Calculations on the step CH₃CH(CH₃)OH* → CH₃C(CH₃)OH* + H* on hfac-precovered Rh(111) (1.3 hfac/nm²) (1.57 nm² cell, hfac: hexafluoroacetylacetonate) with optB88-vdW//rev-vdW-DF2 (remark: the same calculation in rev-vdW-DF2 missed its lab check on clean surfaces' barriers; any barrier to entering the layer is left out) yield an energy of the transition state relative to the gas-phase reactant of -0.38 eV.